First-principles data

BeCd2O3 (Cmc21), (110) surface, 5.0 Å film by r2SCAN → EA 4.07 eV
Ni2Se3S, sheet by PBEsol → EA 4.97 eV
Pb4SnSe4Te (Cm), (010) surface, 8.7 Å film by HSE12s → EA 3.46 eV
tetragonal CuBO₂ (110) surface (I-42d, No. 122), 6.1 Å thick film by LDA → EA 3.89 eV
SnGeBi₄Te₈, Sb_Bi defect (site 1 of 2) in a sheet, doped with 25% antimony by PBEsol → EA 4.30 eV
CsAuTe2Se (C2/c), (010) surface, 13.2 Å film by EV93 → EA 2.58 eV
orthorhombic RbTl₂F₇ (100) surface (Cmmm, No. 65), 3.4 Å thick film by N12 → EA 6.53 eV
AcSbOSe2 (P4/nmm), sheet, 2 layers by TASK → EA 4.82 eV
Cs2BaI4 (C2/m), (001) surface, 9.3 Å film by LDA → EA 2.31 eV
rhombohedral ThOHCl (R-3m, No. 166), isolated sheet, layer number N = 1 by TM → EA 3.91 eV
tetragonal SrB₂C₂ (100) surface (P4/mbm, No. 127), 5.4 Å thick film by r2SCAN → EA 2.58 eV
rhombohedral InGa₂AlO₆ (11-20) surface (R-3, No. 148), 5.2 Å thick film by r2SCAN → EA 4.74 eV
CaTlI₃, Cd_Tl defect in a sheet, on 1 of 6 sublattice sites by HSE12 (remark: doubtful) → EA 3.56 eV
CuC₃NH₄I, N_C⁰ defect (next to 1 H) in a sheet, cell size N_atoms = 40 by PBEsol (remark: doubtful) → EA 3.43 eV
monoclinic BeZnTe₂ (010) surface (Cm, No. 8), 4.1 Å thick film by HISS → EA 2.60 eV
SnTeS₄, V_Sn⁰ defect in a sheet, cell size N_atoms = 36 by HSE06 → EA 5.92 eV
trigonal SrVZnF₆ (11-20) surface (P312, No. 149), 8.1 Å thick film by r2SCAN → EA 2.54 eV
orthorhombic Ra₂PdO₃ (001) surface (Immm, No. 71), 20.2 Å thick film by rMS-RPBEl → EA 1.55 eV
rhombohedral Zr₂VSe₆ (R-3, No. 148), isolated sheet, 2 monolayers by HSE06+D3(BJ) (remark: doubtful) → EA 5.49 eV
YTaN2O (Pmc21), (110) surface, 9.4 Å film by r2SCAN+D3(BJ) → EA 3.23 eV
trigonal CsKNa₂Te₂ (10-10) surface (P-3m1, No. 164), 18.5 Å thick film by mBEEF → EA 2.72 eV
monoclinic Ba₂SbSnP (100) surface (P2₁/m, No. 11), 7.4 Å thick film by PBEsol → EA 2.68 eV
monoclinic ordered In₀.₅Ga₀.₅S (010) surface (C2/c, No. 15), 11.9 Å thick film by PBEsol → EA 5.19 eV
CoC₄N₂H₄Cl₂, P_C defect in a sheet, on 1 of 8 sublattice sites by HSE06 (remark: doubtful: the run may have ended in a false, metastable or unconverged electronic or spin state) → EA 4.30 eV